monoclinic HfO2 (P21/c), Mg on Hf's site next to Ti on Hf's site, charge 0, atom: O with 1 O at 1.49 Å, 1 Mg at 2.05 Å and 1 Hf at 2.19 Å, 2.0 Å from the defect by DFT-r2SCAN → Bader charge of O (ground state) -0.73 e, change in the Bader charge of O (from the perfect crystal) 0.56 e
(1̄11)-oriented monoclinic ZrO₂ after surface hydroxylation (4.5 × 10¹⁴ OH/cm² in bridging sites), O atom (bonded to C) of intact adsorbed CO, coverage 0.75 × 10¹⁴ cm⁻² by r²SCAN on r²SCAN+rVV10 geometries (remark: less sure, as electrons probably drifted into a level that the hole pulls down) → Bader charge of O (with the core hole, counting its charge) -0.65 e, adsorbate's gain of Bader electrons with the core hole (which overstates the charge transfer) 0.51
alpha-Al2O3 (R-3c), interstitial Ir, charge +1, atom: O with 4 Al at 1.85 to 2.40 Å and 1 Ir at 2.01 Å, 2.0 Å from the defect by DFT-r2SCAN → Bader charge of O (ground state) -1.47 e, change in the Bader charge of O (from the perfect crystal) 0.20 e
α-cristobalite SiO2(101) with 2.4 OSiMe3 and 2.4 OH per nm², O atom (in a molecule with no bond to the surface; bonded to H and C; donating an H bond to O) of intact adsorbed 2,2,6,6-tetramethyl-3,5-heptanedione (enol), coverage 0.61 per nm² by r²SCAN on r²SCAN+rVV10 geometries (remark: one of several forms of this termination) → Bader charge of O (ground state) -1.21 e, Bader charge of O (with the core hole, counting its charge) -0.73 e, adsorbate's gain of Bader electrons with the core hole (which overstates the charge transfer) 0.06